Computed values

We ran DD-r2SCANH on B-V2O5 and found that its calculated band gap is 2.37 eV. When V2O5 (Pmmn) is measured, the band gap is 2.3 eV.
We ran GW (G₀W₀@r2SCAN) on AgLiCdSiS4 (I-4, #82) and found that its calculated band gap is 3.04 eV.
When the (010) surface of W2GeSi3 (Immm) (11.9 Å film) is calculated with DFT (LDA), the calculated band gap is 0.00 eV.
When the (010) surface of Mg2Ag3In intermetallic (Cmmm, #65) (20.8 Å thick film) is calculated with DFT-PBEsol, the calculated band gap is 0.00 eV.
We ran N12 on Ti3AlGa intermetallic (Cm, #8) and found that its calculated band gap is 0.00 eV.
When francium cesium copper bromide (FrCs3CuBr3) (Amm2, #38) is calculated with DFT-PBEsol, the calculated band gap is 2.25 eV.
We ran DFT-HSE06 on FeCN2 (P63/mmc) (remark: not the ground state; doubtful: the run may have ended in a false, metastable or unconverged electronic or spin state) and found that its calculated band gap is 0.00 eV.
We ran DFT-HSE06 on Ca3La2 (R-3m) and found that its calculated band gap is 0.00 eV.